DFT (r2SCAN) gives tetragonal MnIr4Al5 (P4/mmm) a manganese 3d density of states at the Fermi energy per eV per manganese atom of 0.50, an iridium 5d density of states at the Fermi energy per eV per iridium atom of 0.15 and an aluminum 3p density of states at the Fermi energy per eV per aluminum atom of 0.082.
r2SCAN+rVV10 gives Ca5GeBi2 (Pnma) a V/N of 31 A^3/atom.